Computed values

diamond cubic Si (Fd-3m), Cl on Si's site, charge 0, spin 1/2, about C1 symmetry, nucleus: Si with 3 Si at 2.31 Å, 4.35 Å from the atom with the most spin by PBEsol on HSE06 geometries (remark: may be spin-contaminated; rough, as it's sensitive to the k-mesh; the isotropic part lacks core polarization) -> ²⁹Si Fermi contact term -2.43 MHz, silicon-29 dipolar hyperfine coupling constant (A∥ − A_iso)/2 2.52 MHz
4H-SiC, Ti_Si-Si_C associate, 4H polytype, charge -1, spin 1/2, on the quasi-cubic site of C and the quasi-cubic site of Si, about Cs symmetry, nucleus: Si with 3 C at 1.88 to 1.89 Å and 1 Si at 2.17 Å, 3.82 Å from the atom with the most spin, mean of 2 alike by HSE06 (remark: the isotropic part lacks core polarization) -> ²⁹Si Fermi contact term -20.7 MHz, silicon-29 dipolar hyperfine coupling constant (A∥ − A_iso)/2 -1.06 MHz